optPBE-vdW gives Cu2 Mg1 Si1 Te4 (Amm2) a density of states within about 0.2 eV of the Fermi level of 0.287 states/eV per atom.
LDA predicts that NbZn2Co intermetallic (P4/mmm) has a density of states within about 0.2 eV of the Fermi level of 0.800 states/eV per atom and a mean Fermi velocity of 3.833 10⁵ m/s.
B3LYP gives LiH3N3C3Se3Cl (R3m) (external pressure of 2 GPa) a calculated smallest direct gap of 2.581 eV.
WC predicts that ZrTiPt2Si2 (P-4m2) (remark: doubtful: it includes the strain energy of another functional's geometry) has a formation energy of -1.01 eV per atom.
PBEsol predicts that Ta5WCo6 intermetallic (Immm) (in the unit cell of Ta5WMo6) has a bulk modulus of 96 GPa.
PBEsol gives Ge2 Si7 Sn3 (Cm) a formation energy of 0.10 eV per atom.
PBEsol+DMFT predicts that ordered Ta0.5Nb0.5VSe3 (R3) has a largest lasting moment of a d shell in the paramagnet of 2.100 μB and a largest instantaneous moment of a d shell of 2.569 μB.
BLYP predicts that LiNbRhTl (F-43m) has a formation energy of -0.14 eV per atom.
PBE0-1/3 predicts that MgCd2Sn2Se5 (R-3m) has a calculated smallest direct gap of 1.577 eV.
PBEsol predicts that Ge2N2O (Imm2) (-1% biaxial strain in the (100) plane) (remark: without LO-TO splitting) has a highest zone-center phonon frequency of 874 cm⁻¹.
HSE06 gives La6InSe8 (lanthanum indium selenide) (Fm-3m) a Poisson's ratio (Hill average) of 0.306, a longitudinal speed of sound in a polycrystal of 4.079 km/s, a transverse speed of sound in a polycrystal of 2.157 km/s and an elastic Debye temperature of 231.4 K.
HSE06 predicts that Hf1 Nb1 Se2 Te2 (C2/m) has a density of states within about 0.2 eV of the Fermi level of 0.337 states/eV per atom.
PBEsol gives Nb2Os intermetallic (P-3m1) a volume of 16.1 Å³ per atom.
PBEsol predicts that Au2AgSb (gold silver antimonide) (P4/mmm) has a formation energy of 0.02 eV per atom.
PBEsol predicts that V8Ta intermetallic (I4/mmm) (+0.75% isotropic strain within the (001) plane) has a volume of 13.7 Å³ per atom.
rev-vdW-DF2 gives Ga5N4Sb (R3m) (+1% biaxial strain in the (0001) plane) a volume of 14.9 Å³ per atom.
PBEsol predicts that CsGdS2 (P63/mmc) has a largest spin moment on one atom of 6.776 μB.
PET-MAD-S 1.6+D3(BJ) (machine-learned potential) predicts that C8H12 (C2/c) (external pressure of 6 GPa) has a lowest optical phonon at the zone centre (negative if imaginary) of 115.9 cm⁻¹.
SOGGA gives InFeIr2 intermetallic (Fm-3m) (remark: without LO-TO splitting) a highest zone-center phonon frequency of 212 cm⁻¹.
HSE06+D3 predicts that COS (R3m) has a volume of 22.9 Å³ per atom.
PBEsol+DMFT predicts that NaSrCoH6 (sodium strontium cobalt hydride) (F-43m) has a largest lasting moment of a d shell in the paramagnet of 0.032 μB and a largest instantaneous moment of a d shell of 1.183 μB.
PBEsol predicts that Ba2CoOsO6 (barium cobalt osmium oxide) (Fm-3m) (remark: not the ground state; without LO-TO splitting) has a highest zone-center phonon frequency of 663 cm⁻¹.
HSEsol predicts that STO (I4/m) has a calculated band gap of 4.44 eV. In experiments on SrTiO3 (Pm-3m), the band gap is 3.2 eV (298 K).
MACE-MPA-0 (machine-learned potential) gives Mn2CoPt2Ni intermetallic (P4mm) (remark: not the ground state; without LO-TO splitting) a highest zone-center phonon frequency of 229 cm⁻¹.
LDA gives CdScBi intermetallic (P4/nmm) a formation energy of -0.39 eV per atom.
HSE06@PBE gives F3 Ga1 H3 N1 (Aem2) (+2.25% biaxial strain parallel to (010), zero out-of-plane strain) a calculated smallest direct gap of 7.530 eV.
SCAN gives rock-salt germanium selenide (Fm-3m) a calculated band gap of 0.00 eV. When GeSe (orthorhombic distorted rocksalt, Pnma) is measured, the band gap is 1.1 eV.
OFR2 predicts that Ca2PdCuP2 (P-6m2) (-1% biaxial strain in the (0001) plane) has a volume of 18.6 Å³ per atom.
r²SCAN+D3(BJ) predicts that MgAl2S4 (R-3m) has a formation energy of -1.44 eV per atom.
PBEsol+DMFT predicts that Sc3TiC2 (scandium titanium carbide) (P63/mmc) (external pressure of 6 GPa) has a largest lasting moment of a d shell in the paramagnet of 1.867 μB, a largest instantaneous moment of a d shell of 2.351 μB and a mass enhancement of the quasiparticles of 2.239.
PBEsol gives FeTaNbO6 (iron tantalum niobium oxide) (Cm) (120° magnetic spiral) a net magnetic moment of 0.00 μB per atom.
PET-MAD-S 1.6+D3(BJ) (machine-learned potential) predicts that cesium tetraiodozincate (P21/m) has a bulk modulus of 10 GPa.